DFT results

Compound & Case & Method & Remark & Impurity segregation energy with respect to a substitutional lattice site in bulk NiAl (negative if bound) [eV] \\
\hline
W substituting for Al at the Σ3 (112)[1-10] symmetric tilt grain boundary in NiAl with the CsCl structure & replacing Al at the most open boundary site, coverage of one solute atom per 0.80 nm² & r²SCAN & not checked against measurements & -0.08 \\